Crystal & Space group & System & Method & Remark & Result \\
\hline
amorphous Al2O3 on an amorphous SiO2 substrate & - & Al atom (bonded to 4 O at 1.70 to 1.80 Å; 2.3 Å from the defect's centre; at the interface) at interstitial H (charge +1; 1.5 Å into the amorphous SiO2 from the interface) in a stack & PBEsol ΔSCF on HSE06 geometries & atoms' shifts narrowly missed their lab check; one small model of the interface; includes a wider rearrangement of the stack; the frozen core made Al's shifts 12% off in test molecules; not converged with the cell's size & Al 2p core-level shift relative to the same atom in the defect-free structure 0.34 eV; Al 2p core-level shift in the initial-state approximation, with respect to the same atom in the absence of the defect 0.28 eV \\
Mo(110)–amorphous Al2O3–Mo(110) junction with O added at an areal density of 6.2 nm⁻² & - & Al atom (bonded to 3 O at 1.76 to 1.81 Å and 1 N at 1.87 Å; bonded to the added N; 3.1 Å into the amorphous Al2O3 from the electrode's outer plane) at interstitial N (1.3 Å outside the electrode's outer plane) in a stack & r²SCAN ΔSCF & atoms' shifts narrowly missed their lab check; one small model of the interface; the stack has a lower, rebuilt form; includes a wider rearrangement of the stack; the shift's zero is unsure by a few tenths of an eV; the frozen core made Al's shifts 12% off in test molecules & Al 2p BE shift (reference: mean peak position in defect-free amorphous Al2O3, 3–5.5 Å from the metal) -1.10 eV \\
amorphous ZrO2 on an amorphous Al2O3 substrate & - & Al atom (bonded to 5 O at 1.79 to 2.04 Å; 1.7 Å from the defect's centre; 2.0 Å into the amorphous Al2O3 from the interface) at an O vacancy (charge +2; 0.3 Å into the amorphous Al2O3 from the interface) in a stack & HSE06 ΔSCF & atoms' shifts narrowly missed their lab check; one small model of the interface; includes a wider rearrangement of the stack; atoms move off their sites; the defect has rebonded away from its first site; the frozen core made Al's shifts 12% off in test molecules; not converged with the cell's size & Al 2p core-level shift relative to the same atom in the defect-free structure 0.37 eV \\
Al2O3 on Al0.25Ga0.75N(0001) & - & Al atom (bonded to 4 O at 1.73 to 1.80 Å; 2.5 Å from the defect's centre; 4.2 Å into the amorphous Al2O3 from the interface at the N face (000-1) of Al0.25Ga0.75N) at an O vacancy (charge +2; 3.2 Å into the amorphous Al2O3 from the interface at the N face (000-1) of Al0.25Ga0.75N) in a stack & r²SCAN ΔSCF on HSE06 geometries & atoms' shifts narrowly missed their lab check; one small model of the interface; the glass has partly ordered; includes a wider rearrangement of the stack; atoms move off their sites; the frozen core made Al's shifts 12% off in test molecules & Al 2p core-level shift relative to the same atom in the defect-free structure 0.51 eV \\
4H-SiC & - & pair made of Al incorporated on the Si sublattice and the C vacancy (AlSi–VC), 4H polytype, charge +1, on the C site with 4 Si at 1.89 Å and the Si site with 4 C at 1.88 to 1.89 Å, atom: Al with 3 C at 1.93 Å, part of the defect & r²SCAN ΔSCF & such values missed their lab check, which had only other elements & Al 2p core-level binding energy shift relative to substitutional Al on the Si site in charge state -1 1.56 eV; initial-state contribution to the Al 2p core-level shift relative to substitutional Al on the Si site in charge state -1 1.68 eV; final-state contribution to the Al 2p core-level shift relative to Al on the Si site in charge state -1 -0.12 eV \\
alpha-Al2O3 & R-3c, rhombohedral & pair made of C incorporated on the Al sublattice and an O self-interstitial (C_Al–O_i), charge -1, atom: Al with 6 O at 1.82 to 2.20 Å, 3.2 Å from the defect & PBEsol ΔSCF on r²SCAN geometries & such values missed their lab check, which had only other elements & Al 2p XPS chemical shift relative to the defect-free host 0.10 eV \\
amorphous Al2O3 layer on beta-Ga2O3(-201) & - & Al atom (bonded to 4 O at 1.74 to 1.79 Å; 3.5 Å from the defect's centre; 3.7 Å into the amorphous Al2O3 from the interface) at an O vacancy (charge +2; 5.4 Å into the amorphous Al2O3 from the interface) in a stack & r²SCAN ΔSCF on HSE06 geometries & atoms' shifts narrowly missed their lab check; one small model of the interface; the glass has partly ordered; includes a wider rearrangement of the stack; atoms move off their sites; the frozen core made Al's shifts 12% off in test molecules & E_B − ⟨E_B⟩ for Al 2p (average taken inside the amorphous Al2O3 without the defect) 0.51 eV \\
monoclinic Ga2O3 & - & pair made of Al incorporated on the Ga sublattice and a Ga self-interstitial (Al_Ga–Ga_i), charge +1, on the Ga site with 4 O at 1.84 to 1.87 Å, atom: Al with 4 O at 1.72 to 1.83 Å and 1 Ga at 2.60 Å, part of the defect & HSE06 ΔSCF on r²SCAN geometries & such values missed their lab check, which had only other elements & Al 2p core-level binding energy shift relative to substitutional Al on the Ga site in charge state 0 0.04 eV \\